Ta$_2$MgS$_4$ (space group #44) / SevenNet-0 (machine-learned potential) / energy of formation -1.17 eV per atom
Co4Pt5Ni (space group P2/m) / DFT (PBEsol) / energy of formation -0.08 eV per atom
ScLuSi$_2$ (space group #38) / PET-OMat-S (machine-learned potential) / energy of formation -0.80 eV per atom
ZnCa$_3$O (space group #221) / DFT-LDA / energy of formation -1.33 eV per atom
LaSrPSe (space group #160) / MACE-MPA-0+D3(BJ) (machine-learned potential) / energy of formation -1.80 eV per atom
TiHfSe$_2$Te$_2$ (space group #12) / HSE06 hybrid DFT (remark: doubtful: it includes the strain energy of another functional's geometry) / energy of formation -1.15 eV per atom
Cr6N (space group P-31m) / MACE-MPA-0 (machine-learned potential) / energy of formation 0.04 eV per atom
TiCrMo$_2$N$_4$ (space group #164) / RPA@r2SCAN / energy of formation -0.73 eV per atom
Ni$_2$PdPtMn$_2$ (space group #123) / SCAN (remark: doubtful: it includes the strain energy of another functional's geometry) / energy of formation -0.27 eV per atom
Ga$_3$Ag$_2$CuY$_3$ (space group #189) / DFT (PBEsol) / energy of formation -0.51 eV per atom
Ga$_2$Zr$_4$S (space group #12) / PET-OMat-S (machine-learned potential) / energy of formation -0.86 eV per atom
MnNi3Co (space group I4mm) / r2SCAN meta-GGA / energy of formation -0.05 eV per atom
Sc2CI2 (space group R-3m), started as C2/m / SCAN+rVV10 / energy of formation -1.23 eV per atom
WSrF$_6$ (space group #225), I4/m symmetry prior to optimization / PET-MAD-S 1.6 (machine-learned potential) / energy of formation -3.12 eV per atom
Cd2SSe (space group Cccm) / MS0 (remark: doubtful: it includes the strain energy of another functional's geometry) / energy of formation -0.48 eV per atom
Rh$_8$Ge (space group #139) / HSE06 hybrid DFT / energy of formation -0.11 eV per atom